r²SCAN+U gives MnCr2O6 [P42/mnm] a largest atomic moment of 2.70 μB, a magnetisation of 0.96 T, a size of the spin polarisation at Fermi level of 100 % and a lead of parallel spins over the best other order of 36 meV per magnetic atom.
r2SCAN predicts that LiMn2CuAs2 [No. 129] has a largest atomic moment of 3.97 μB, a magnetisation of 0.00 T and a lead of parallel spins over the best other order of -397 meV per magnetic atom.
r2SCAN gives Gd4O5 [P-3m1] a largest atomic moment of 6.87 μB, a magnetisation of 0.00 T and a lead of parallel spins over the best other order of -19 meV per magnetic atom.
r2SCAN predicts that GeV2O4 [Fd-3m] has a largest atomic moment of 2.07 μB, a magnetisation of 0.00 T and a lead of parallel spins over the best other order of -339 meV per magnetic atom.
r²SCANh gives Sr3ScTiO6 [No. 167] a largest atomic moment of 0.52 μB and a magnetisation of 0.00 T.
r2SCAN gives Ba2Ag2WTe5 [No. 166] (remark: the magnetic order is undecided) a largest atomic moment of 2.19 μB, a magnetisation of 0.00 T, a size of the spin polarisation at Fermi level of 0.00 % and a lead of parallel spins over the best other order of -1 meV per magnetic atom.
r2SCAN predicts that L12 Mn3Sb [Pm-3m] has a largest atomic moment of 4.01 μB, a magnetisation of 0.57 T, a size of the spin polarisation at Fermi level of 49 % and a lead of parallel spins over the best other order of -119 meV per magnetic atom.
r²SCAN+U gives CaMnO2 [No. 15] a largest atomic moment of 4.25 μB, a magnetisation of 0.00 T and a lead of parallel spins over the best other order of -22.4 meV per magnetic atom.
r2SCAN gives Cr4CoAl2B4 [Immm] (remark: the magnetic order is undecided) a largest atomic moment of 0.63 μB, a magnetisation of 0.00 T, a size of the spin polarisation at Fermi level of 0.00 % and a lead of parallel spins over the best other order of -2.8 meV per magnetic atom.
r2SCAN predicts that VCu2Zn [I4/mmm] has a largest atomic moment of 1.51 μB, a magnetisation of 0.00 T, a size of the spin polarisation at Fermi level of 0.00 % and a lead of parallel spins over the best other order of -130 meV per magnetic atom.
r²SCAN+U gives ZrV2O6 [No. 62] (remark: the magnetic order is undecided) a largest atomic moment of 0.79 μB, a magnetisation of 0.25 T and a lead of parallel spins over the best other order of 0.0 meV per magnetic atom.
r2SCAN predicts that Pt2IrO6 [No. 136] has a largest atomic moment of 0.38 μB, a magnetisation of 0.00 T, a size of the spin polarisation at Fermi level of 0.00 % and a lead of parallel spins over the best other order of -15.2 meV per magnetic atom.
r²SCAN+U predicts that Li5Fe3Ti2O10 [P1] has a largest atomic moment of 3.94 μB, a magnetisation of 0.00 T and a lead of parallel spins over the best other order of -21 meV per magnetic atom.
r²SCAN+rVV10 predicts that Mn4HTe2Br3 [No. 156] (remark: the magnetic order is undecided) has a largest atomic moment of 4.54 μB, a magnetisation of 0.00 T and a lead of parallel spins over the best other order of -108 meV per magnetic atom.
r²SCAN+U predicts that HfVO3 [R-3] has a largest atomic moment of 2.22 μB, a magnetisation of 0.00 T and a lead of parallel spins over the best other order of -113 meV per magnetic atom.
r²SCAN+U gives ε-FeO(OH) [No. 31] a largest atomic moment of 3.91 μB, a magnetisation of 0.00 T and a lead of parallel spins over the best other order of -192 meV per magnetic atom. Measurements on FeO(OH) (goethite, Pnma) find an ordered moment of 3.8 μB (for Fe) and a saturation magnetisation of 0.0025 T (weak moment from uncompensated spins at vacancies).
r²SCAN+rVV10 predicts that CuMgNiCoSe4 [P3m1] has a largest atomic moment of 1.23 μB, a magnetisation of 0.00 T, a size of the spin polarisation at Fermi level of 0.00 % and a lead of parallel spins over the best other order of -30 meV per magnetic atom.
r2SCAN predicts that Ca2Lu3Co5C5 [No. 77] has a largest atomic moment of 1.48 μB, a magnetisation of 0.00 T, a size of the spin polarisation at Fermi level of 0.00 % and a lead of parallel spins over the best other order of -53 meV per magnetic atom.
r²SCAN+rVV10 gives CrP2N5 [Pbam] a largest atomic moment of 1.51 μB, a magnetisation of 0.14 T, a size of the spin polarisation at Fermi level of 100 % and a lead of parallel spins over the best other order of 30 meV per magnetic atom.
r2SCAN gives V5O6 [No. 70] a largest atomic moment of 1.96 μB, a magnetisation of 0.00 T, a size of the spin polarisation at Fermi level of 0.00 % and a lead of parallel spins over the best other order of -259 meV per magnetic atom.
r2SCAN predicts that Tm2YbS4 [No. 62] (remark: 4f moments left out; the magnetic order is undecided) has a largest atomic moment of 0.08 μB, a magnetisation of 0.01 T and a size of the spin polarisation at Fermi level of 83 %.
r²SCAN+U gives NiFeHfO5 [No. 61] a largest atomic moment of 3.82 μB, a magnetisation of 0.00 T and a lead of parallel spins over the best other order of -69 meV per magnetic atom.
r2SCAN predicts that Ta6Co7 [No. 166] has a largest atomic moment of 1.69 μB, a magnetisation of 0.00 T, a size of the spin polarisation at Fermi level of 0.00 % and a lead of parallel spins over the best other order of -14 meV per magnetic atom.
r2SCAN predicts that Ni2C [No. 164] (remark: the magnetic order is undecided) has a largest atomic moment of 0.87 μB, a magnetisation of 0.58 T, a size of the spin polarisation at Fermi level of 73 % and a lead of parallel spins over the best other order of 4 meV per magnetic atom.
r2SCAN predicts that Cr2HfGeSe6 [No. 43] has a largest atomic moment of 3.00 μB, a magnetisation of 0.31 T and a lead of parallel spins over the best other order of 10 meV per magnetic atom.
OFR2 gives tetragonal Fe2As a largest atomic moment of 2.58 μB, a magnetisation of 0.00 T, a size of the spin polarisation at Fermi level of 0.00 % and a lead of parallel spins over the best other order of -12 meV per magnetic atom. Measurements on it find an ordered moment of 1.28 μB (for Fe, 290 K, Fe I site).
r2SCAN predicts that NbFe12Co3Be32 [I-4m2] has a largest atomic moment of 2.60 μB, a magnetisation of 0.88 T, a size of the spin polarisation at Fermi level of 19 % and a lead of parallel spins over the best other order of 111 meV per magnetic atom.
r2SCAN predicts that Ti7Mn8Ga [No. 221] has a largest atomic moment of 2.45 μB, a magnetisation of 0.52 T and a size of the spin polarisation at Fermi level of 43 %.
r²SCAN+rVV10 gives Al2NbVTe6 [No. 2] (remark: the magnetic order is undecided) a largest atomic moment of 2.60 μB, a magnetisation of 0.00 T, a size of the spin polarisation at Fermi level of 6 % and a lead of parallel spins over the best other order of -2 meV per magnetic atom.
r2SCAN gives Ni3Fe5AlCr3O15N [No. 8] a largest atomic moment of 3.79 μB and a lead of parallel spins over the best other order of -228 meV per magnetic atom.
r2SCAN gives SrMn2Co2Ga2Ge2 [No. 99] a largest atomic moment of 3.60 μB, a magnetisation of 0.00 T, a size of the spin polarisation at Fermi level of 0.00 % and a lead of parallel spins over the best other order of -39 meV per magnetic atom.
r²SCAN+rVV10 predicts that CoNb4SiTe2Se2 [No. 72] has a largest atomic moment of 1.58 μB, a magnetisation of 0.00 T, a size of the spin polarisation at Fermi level of 0.00 % and a lead of parallel spins over the best other order of -10 meV per magnetic atom.